DFT results

clean rutile SnO$_2$(110) slab, ordered monolayer of the carboxylic acid C9H18O2 (R-COOH → RCOO* + H*, R = octyl, H* on a surface anion), 3.11 molecules/nm², 2 per cell; BEEF-vdW on rev-vdW-DF2 geometries (remark: this kind of calculation missed its lab check; sensitive to the slab's thickness; such changes were mostly too negative); work function shift ΔΦ on coating (vacuum-level step, excluding band bending): -1.70 eV
bare Ir(111), ordered monolayer of the phosphonic acid C7H9O3P (R-PO(OH)2 → RPO3H* + ½ H2, R = benzyl), 5.24 molecules per nm², 2 per cell; optB88-vdW on rev-vdW-DF2 geometries (remark: this kind of calculation missed its lab check; such changes were mostly too negative; noisy by about 0.05 eV); work-function modification Δϕ due to the coating: -2.26 eV